Calculated properties

Within PBEsol on HSE06 geometries, Li on Mg's site next to N on O's site in MgO [Fm-3m] (charge -1, spin 1/2, about C4v symmetry, nucleus: Mg with 5 O at 2.06 to 2.11 Å and 1 N at 2.14 Å, 2.14 Å from the atom with the most spin) is found to have a ²⁵Mg quadrupolar coupling constant CQ of 1.27 MHz and a spin density integrated over the atom's Voronoi cell of 0.044 electrons.
A substitutional Mg impurity at the B site adjacent to antisite B on the N sublattice in hexagonal BN (at the measured lattice, charge +2, spin 1/2, about Cs symmetry, nucleus: Mg with 3 N at 2.15 to 2.18 Å and 1 B at 2.28 Å, part of the defect, 2.28 Å from the atom with the most spin) was studied in PBEsol on HSE06 geometries (remark: the sign means little, as η is near 1), where its ²⁵Mg quadrupolar coupling constant CQ equals 11.0 MHz.
A substitutional Mg impurity at the Al site adjacent to a substitutional La impurity at the Al site in corundum (Al2O3) (charge 0, spin 1/2, about C1 symmetry, nucleus: Mg with 6 O at 1.89 to 2.27 Å, part of the defect, 2.27 Å from the atom with the most spin) was studied in r²SCAN on HSE06 geometries (remark: the sign means little, as η is near 1), where its ²⁵Mg quadrupolar coupling constant CQ equals 8.86 MHz.